Crystal  Symmetry  Method  Result
FeV2O6  P-1, triclinic  r2SCAN+U  energy above hull 26 meV/atom; density 4.16 g/cm³
NbVGeC  P-3m1  r²SCAN  colour CIELAB (L*) 76; colour CIELAB (a*) 2; colour CIELAB (b*) 3; colour CIELAB (C*) 4